First-principles data

[PBEsol + Boltzmann transport with a constant mean free path] MgGa (I41/a, #88), DFT-r2SCAN optimised crystal structure (remark: not checked against measurements): three-axis-averaged transverse orbital Δρ/ρ(0) at Bℓ = 100 T nm (ℓ the mean free path) = 4.1 %, three-axis-averaged transverse orbital Δρ/ρ(0) at Bℓ = 1000 T nm (ℓ the mean free path) = 69 %, orbital magnetoresistance with field parallel to current (average of three axes, B times mean free path = 100 T nm) = 2.6 %, orbital magnetoresistance with field parallel to current (average of three axes, B times mean free path = 1000 T nm) = 33 %
[r2SCAN + Boltzmann transport with a constant mean free path] YMgIn (P-62m), r2SCAN structure (remark: not checked against measurements): three-axis-averaged transverse orbital Δρ/ρ(0) at Bℓ = 100 T nm (ℓ the mean free path) = 1.8 %, three-axis-averaged transverse orbital Δρ/ρ(0) at Bℓ = 1000 T nm (ℓ the mean free path) = 97 %, orbital magnetoresistance with field parallel to current (average of three axes, B times mean free path = 100 T nm) = 0.42 %, orbital magnetoresistance with field parallel to current (average of three axes, B times mean free path = 1000 T nm) = 10 %
[HSE06 + Boltzmann transport with a constant mean free path] SrAuSi3 (I4mm, #107), DFT-r2SCAN optimised crystal structure (remark: not checked against measurements): three-axis-averaged transverse orbital Δρ/ρ(0) at Bℓ = 100 T nm (ℓ the mean free path) = 1.2 %, three-axis-averaged transverse orbital Δρ/ρ(0) at Bℓ = 1000 T nm (ℓ the mean free path) = 20 %, orbital magnetoresistance with field parallel to current (average of three axes, B times mean free path = 100 T nm) = 0.58 %, orbital magnetoresistance with field parallel to current (average of three axes, B times mean free path = 1000 T nm) = 4.4 %
[HSE06 + Boltzmann transport with a constant mean free path] Sc4Ru7Ge6 (Im-3m, #229), DFT-r2SCAN optimised crystal structure (remark: not checked against measurements): three-axis-averaged transverse orbital Δρ/ρ(0) at Bℓ = 100 T nm (ℓ the mean free path) = 4.4 %, three-axis-averaged transverse orbital Δρ/ρ(0) at Bℓ = 1000 T nm (ℓ the mean free path) = 88 %, orbital magnetoresistance with field parallel to current (average of three axes, B times mean free path = 100 T nm) = 2.6 %, orbital magnetoresistance with field parallel to current (average of three axes, B times mean free path = 1000 T nm) = 23 %